First-principles data

Ba2Ge2Si (C2/m)
functional: r2SCAN meta-GGA
imaginary dielectric function ε2 (interband only) at 3 eV: 11
imaginary dielectric function ε2 (interband only) at 5 eV: 7.0

Hf6P2N (C2/m)
functional: r2SCAN meta-GGA
imaginary dielectric function ε2 (interband only) at 3 eV: 14
imaginary dielectric function ε2 (interband only) at 5 eV: 8.3

orthorhombic BaMgAg2 (Pmmn)
functional: r2SCAN meta-GGA
imaginary dielectric function ε2 (interband only) at 0.5 eV: 39
imaginary dielectric function ε2 (interband only) at 0.75 eV: 26
imaginary dielectric function ε2 (interband only) at 1 eV: 27
imaginary dielectric function ε2 (interband only) at 1.25 eV: 21
imaginary dielectric function ε2 (interband only) at 1.5 eV: 18
imaginary dielectric function ε2 (interband only) at 2 eV: 9.0

tetragonal Mg2Rh3In (P4/mmm)
functional: r2SCAN meta-GGA
imaginary dielectric function ε2 (interband only) at 3 eV: 8.8
imaginary dielectric function ε2 (interband only) at 5 eV: 8.1